DFT results

Crystal; Symmetry; Functional; Formation energy from the elements [eV per atom]
monoclinic PbGe2Te3; P21/m; PET-OMat-S (machine-learned potential); -0.12
Al4BAs5; I-4m2; HSE06; -0.40